Calculations on a neutral V(Cl) center in InZnCsCl6 (space group P312) (simulation box of 27 atoms) with HSE yield a theoretical largest Eg near the Fermi energy of 2.372 eV, a theoretical HOMO-LUMO gap of 1.401 eV, a net μ_spin per cell of 1 Bohr magnetons and a maximum local spin moment of 0.416 Bohr magnetons.
Calculations on a Rb(Cs) center in AuCsNH3 (space group C2/c) (1/8 substitution) with HSE03 yield a theoretical largest Eg near the Fermi energy of 0.870 eV and a theoretical HOMO-LUMO gap of 0.870 eV.
With HSE06+D3(BJ), we obtain for a neutral V(Se) center (site 3 of 3) in ordered ZrSe1.5Te0.5 (space group C2/m) (simulation box of 36 atoms) a theoretical largest Eg near the Fermi energy of 0.659 eV and a theoretical HOMO-LUMO gap of 0.000 eV.
With HSE, we obtain for a B(Ge) center in ordered BeGeP0.5As1.5 (space group C2) (1/8 substitution) a theoretical largest Eg near the Fermi energy of 1.205 eV and a theoretical HOMO-LUMO gap of 0.000 eV.
Calculations on a neutral Ar(i) center in AlAuS2 (space group R-3m) (simulation box of 64 atoms) with GGA-PBEsol yield a theoretical largest Eg near the Fermi energy of 1.199 eV and a theoretical HOMO-LUMO gap of 1.199 eV.
Calculations on a neutral V(Ga) center in GaIn2P3 (space group Pmm2) (simulation box of 24 atoms) with SCAN+rVV10 (remark: doubtful) yield a theoretical largest Eg near the Fermi energy of 0.873 eV.
With HSE12s, we obtain for a neutral S vacancy (site 1 of 2) in AgS2 (space group P2/c) (24-atom cell) a theoretical largest Eg near the Fermi energy of 1.422 eV and a theoretical HOMO-LUMO gap of 0.283 eV.
With HSE, we obtain for a Cu(Zn) center in ZnMg2S2Se (space group Cmc2_1) (1/8 substitution) a theoretical largest Eg near the Fermi energy of 2.278 eV, a theoretical HOMO-LUMO gap of 1.389 eV, a net μ_spin per cell of 1 Bohr magnetons and a maximum local spin moment of 0.517 Bohr magnetons.